La2RhI2 (space group R-3m); PBE, from the Fermi surface; direction-averaged plasma frequency 2.03 eV
tetragonal ScY2Ge2 (space group P4/mbm, tetragonal); r2SCAN, from the Fermi surface; direction-averaged plasma frequency 2.50 eV